{"formula": "ordered Cd₀.₅Zn₀.₅WO₄", "sg": "#3", "case": "biaxially strained by +1.6% in the (100) plane, cell otherwise fixed", "xc": "PBEsol+U", "remark": "doubtful", "conduction-band effective mass [mₑ]": 1.87}